First-principles data

An O atom (bonded to 4 Zn; 2.83 Å from the defect) at an O vacancy holding one H (charge -1; as H on metal; the missing O was bonded to 1 In, 1 Ga and 2 Zn; nearest metals Ga at 1.9 Å, Zn at 2.1 Å, In at 2.3 Å, Ga at 2.4 Å and Zn at 2.5 Å) in amorphous phase of InGaZnO₄ (270 K/ps quench) was studied in r2SCAN (remark: not checked against measurements; a learned potential made the glass; metals trap two of the electrons, and in HSE06 such forms are almost never as stable as charge +1; without the cell's charged background, about 0.2 eV higher per unit of positive charge; with the core hole its sign may differ), where its initial-state O 1s binding energy relative to the average for oxygen in the defect-free film equals -0.11 eV and its O 1s binding energy shift without final-state effects, relative to the same atom in the absence of the defect equals 0.17 eV.